Computed values

AgPtAs in F-43m
functional: DFT (PBEsol)
directionally averaged resistivity–mean free path product: 10.42 10⁻¹⁶ Ω m²

BaRuF6 in R-3m
functional: DFT (PBEsol)
elastic modulus C44: 14.67 GPa
maximum spin magnetic moment on a single atom: 1.253 μB
Hill-averaged Poisson ratio: 0.350
isotropic aggregate VP: 3.955 km s⁻¹
polycrystalline shear wave velocity: 1.898 km s⁻¹
elastic Debye temperature θD: 261.2 K

CsHgSb in R3m
functional: PET-OMat-S (machine-learned potential)
mean atomic volume: 44.8 A^3/atom

GaAlPSb in P-4m2, at 6 GPa
functional: MN15
computed band-gap energy: 2.16 eV

RbCu2AgTeSe in Cm
functional: MACE-MPA-0 (machine-learned potential)
B0: 14 GPa

SrCa5O6 in C2/m
functional: hybrid DFT (HSE06)
average nearest-neighbor distance around Ca (CN = 6): 2.419 Å

SrSb2O4 in C2/m
functional: r2SCAN+D3(BJ)
mean atomic volume: 18.1 A^3/atom

Sr2CuAg in P4/mmm
functional: hybrid DFT (HSE06)
computed band-gap energy: 0.00 eV

Ba3Bi4O9 in R32
functional: MACE-MPA-0 (machine-learned potential)
remark: without LO-TO splitting
highest-frequency Γ mode without LO–TO splitting: 617 cm^-1

Ag2Au in Immm
functional: rMS-RPBEl
computed band-gap energy: 0.00 eV

V2Co3 in I4/mmm
functional: DFT (r2SCAN)
remark: without LO-TO splitting
highest-frequency Γ mode without LO–TO splitting: 295 cm^-1

Ti2Pt2GeSn in R3m
functional: DFT (PBEsol)
lowest ω_opt(Γ) (< 0 if imaginary): 81.11 cm^-1

ZnAlInTiO6 in R3
functional: MACE-MPA-0 (machine-learned potential)
mean atomic volume: 10.9 A^3/atom

Ni5BiTe2 in I4/mmm
functional: vdW-DF-cx
remark: doubtful: it includes the strain energy of another functional's geometry
ΔEf: -0.06 eV/atom

BeZn3S4 in R3m, +2.4% uniaxial strain along [1-100], other dimensions held
functional: PBE0
computed band-gap energy: 4.36 eV

InGa3AlAs2Sb3 in Cm, at 4.5 GPa
functional: hybrid DFT (HSE06)
computed Eg (direct): 1.274 eV

In2GaN3 in P-3m1, +2% biaxial strain in the (0001) plane, other dimensions held
functional: HSE06@PBE
computed Eg (direct): 1.238 eV

Co2AlSi2 in P-3m1, +2% biaxial strain in the (0001) plane
functional: r2SCAN+rVV10
D(E) averaged from about 0.2 eV below to about 0.2 eV above EF: 0.314 states/eV per atom

MoCoAl2 in P4/mmm
functional: DFT (PBEsol)
remark: not the ground state; doubtful
B0: 185 GPa

Er2AsO2 in I4/mmm
functional: DFT (r2SCAN)
mean atomic volume: 17.8 A^3/atom

Na4ZnAs2 in R-3m
functional: hybrid DFT (HSE06)
remark: without LO-TO splitting
highest-frequency Γ mode without LO–TO splitting: 328 cm^-1

LuBiO4 in P2/c
functional: DFT (PBEsol)
elastic Debye temperature θD: 242.8 K

LaZr3N4 in Pm-3m
functional: PET-OMAD-S (machine-learned potential)
ΔEf: -1.49 eV/atom

Ga2AlAs3 in P3m1, at 4 GPa
functional: DFT (r2SCAN)
a: 3.946 Å
c-axis lattice parameter: 9.662 Å
crystal density: 4.986 g/cm3
average distance from each atom to its closest neighbor: 2.414 Å
minimum first-shell coordination distance d_min of As: 2.412 Å
distance from As to its farthest first-shell neighbor: 2.420 Å

Cu3S2 in R32
functional: r2SCAN-L
mean atomic volume: 15.3 A^3/atom

Co2STe in P-4m2
functional: hybrid DFT (HSE06)
lowest ω_opt(Γ) (< 0 if imaginary): 79.76 cm^-1

ZrSe3 in P21/m, +1% uniaxial strain along [010]
functional: r2SCAN+rVV10
computed Eg (direct): 0.977 eV

CuBS2 in I-42d, +4.5% uniaxial strain along [001], other dimensions held
functional: DFT (PBEsol)
energy difference ΔE with respect to the unstrained lattice: 14.76 meV/atom
uniaxial stress σ (positive in tension): 7.650 GPa

Cd2BeSeTe2 in Imm2
functional: DFT (r2SCAN)
mean atomic volume: 28.5 A^3/atom

NaAlAsH in P6_3mc, -1% uniaxial strain along [11-20]
functional: DFT (PBEsol)
computed band-gap energy: 1.85 eV

Li2BaS2 in P-3m1
functional: PBE0
computed band-gap energy: 4.53 eV

HfTiMoCu in F-43m
functional: hybrid DFT (HSE06)
elastic modulus C44: 67.55 GPa
Hill-averaged Poisson ratio: 0.327
isotropic aggregate VP: 4.925 km s⁻¹
polycrystalline shear wave velocity: 2.498 km s⁻¹
elastic Debye temperature θD: 329.3 K